Calculated properties

With PET-OMat-S (machine-learned potential), we obtain for La2ScAlO6 (R-3) (-1% biaxial strain in the (0001) plane) an average volume per atom of 12.2 Å³/atom.

Calculations on Mo6SbS8 (R-3) with PBEsol yield an average volume per atom of 17.7 Å³/atom.

Calculations on TaW3 (Ama2) with r2SCAN+rVV10 yield an average volume per atom of 16.6 Å³/atom.

With PBEsol, we obtain for BiLi6Sb (R-3m) an average volume per atom of 17.7 Å³/atom.